formula & symmetry & case & functional & remark & result \\
\hline
amorphous In-Ga-Zn oxide (In:Ga:Zn = 5:1:6) & - & O atom (bonded to 1 In and 3 Zn; 3.50 Å from the defect) at an O vacancy (charge 0; the missing O was bonded to 1 In and 3 Zn; nearest metals In at 1.5 Å, Zn at 1.8 Å, Zn at 1.9 Å, Zn at 2.6 Å and Zn at 3.0 Å) & DFT (r2SCAN) & such values missed their lab check; a learned potential made the glass & C_Q(¹⁷O) -3.41 MHz; EFG asymmetry parameter η 0.67 \\
lone Fe atom on free-standing defective graphene with a two-atom vacancy & - & - & HSE06+rVV10 on r2SCAN+rVV10 geometries & the same calculation in r2SCAN+rVV10 missed its lab check & E_sheet + E_free atom − E_sheet+atom at the most stable site 5.40 eV; energy of the most strongly bound site measured from the adatom state on the pristine sheet -5.26 eV \\
ferroelectric LiTaO3 & R3c & interstitial W & DFT (r2SCAN) & - & d_NN(W–O) at q = +1 2.10 Å; d_NN(W–O) at q = 0 2.15 Å \\
amorphous Ga-Zn oxide (Ga:Zn = 5:1) & - & O atom (bonded to 2 Ga and 1 Zn; 3.87 Å from the defect) at an O vacancy (charge 0; the missing O was bonded to 3 Ga; nearest metals Ga at 1.6 Å, Ga at 1.6 Å, Ga at 2.3 Å, Ga at 3.3 Å and Ga at 3.7 Å) & DFT (r2SCAN) & such values missed their lab check; a learned potential made the glass & C_Q(¹⁷O) 4.21 MHz; EFG asymmetry parameter η 0.87 \\
gaseous c-C5F8 & - & name: octafluorocyclopentene & r2SCAN-D4//ωB97X-D3(BJ) & not checked against measurements & VDE (anion) 2.25 eV \\
α-cristobalite SiO2(101) with 4.9 F per nm² & - & etch step (*O)SiF3 + HF(g) + HF(g) → *OH + HF(g) + SiF4(g) (HF breaking the last Si-O back bond, with a second HF as the proton's relay; once the site has reacted with 2 HF), 1.63 nm² cell & r2SCAN+rVV10 & not checked against measurements; a lower adsorbed state, with the proton already passed, may exist & total adsorption energy of the two co-adsorbed reactants (negative for exothermic adsorption) -1.08 eV \\
nitrogen-doped t-ZrO2 (P42/nmc), anion-site dopant fraction 6.25%, compensating oxygen-vacancy fraction 3.12% of O sites & - & variable-cell relaxation to zero stress, Zr32O58N4 supercell & DFT (LDA) & not checked against measurements & smallest pseudocubic lattice constant 5.030 Å; intermediate pseudocubic lattice parameter 5.041 Å; largest pseudocubic lattice parameter 5.082 Å \\
reactant complex for gas-phase oxidative addition of CH3CH2I to Ru(CO)4 to give Ru(C2H5)I(CO)4 & - & singlet state & PW6B95-D3(BJ)//ωB97X-D3(BJ) & not checked against measurements & H(298 K) − ΣH(free reactants, 298 K) -67.1 kJ mol⁻¹ \\
surface reaction C5H5* + O* → cyclo[CCHCHCHCH]* + OH* over Mo(110) & - & - & harmonic transition-state theory on RPBE//rev-vdW-DF2 & - & log10 of the forward rate constant in s⁻¹ at 200 °C, per site at unit coverages -2.1; log10 of the forward rate constant in s⁻¹ at 300 °C, per site at unit coverages 0.5; log10 of the forward rate constant in s⁻¹ at 400 °C, per site at unit coverages 2.4; log10 of the reverse rate constant in s⁻¹ at 300 °C, per site at unit coverages 7.8 \\
titanium atom replacing tellurium in a free-standing 2H-MoTe2 monolayer & - & - & r2SCAN+rVV10 & the same atoms are lower as another defect; such values missed their lab check & ε(0/-1) − E_v 1.20 eV; E_c − ε(0/-1) -0.02 eV; CTL (0/-1) w.r.t. vacuum -3.88 eV \\
the second transition state in the aqueous cleavage of the Ti-O bond of Ti(OH)2F-OTi(OH)3 (a cluster model of TiO2) by HCl & - & 3 further explicit waters, etchant at 1 mol/L, its parts already together, a path on which the metal first binds the new group; at this point: H transfer & ωB97M-V/SMD//B3LYP-D4 & - & Wiberg bond index of the Ti–O bond to the leaving group 0.48; IAO-derived charge of the titanium center 1.37 e; IAO-derived partial atomic charge on the O being displaced -0.78 e \\
the gas-phase dissociation 2-C5F8 → CF3CCCF2CF2 + F & - & parent molecule: octafluoro-2-pentyne & r2SCAN-D4//ωB97X-D3(BJ) & not checked against measurements & bond cleavage energy at 0 K 5.17 eV \\